We ran PBEsol on SiC: 4H-SiC with 1 C, 1 O and 1 P added, in charge state −1, structure 8e7f94 and found that its energy from the start is -6.85 eV.
We ran PBEsol on Si: silicon with 1 P added and 3 Si removed, in charge state −1, structure d1e729 and found that its energy from the start is -0.22 eV.